{"formula": "WIr2", "sg": "Pnma", "xc": "DFT-r2SCAN", "calculated density [g/cm³]": 21.50, "energy above the lowest-energy combination of other phases [meV atom⁻¹]": -22, "cohesive energy [eV atom⁻¹]": 7.77, "density of states at the Fermi energy [per eV per atom]": 0.25}
{"formula": "PtSi2", "sg": "P21/c", "case": "(111) surface, slab: large", "xc": "the study of adsorption in BEEF-vdW (on RPBE's structures)", "BEEF-vdW ensemble uncertainty in the H adsorption energy [eV]": 0.06, "BEEF-vdW ensemble standard deviation of the CO adsorption energy [eV]": 0.12, "BEEF-vdW error estimate for the adsorption energy of H relative to that of CO [eV]": 0.07}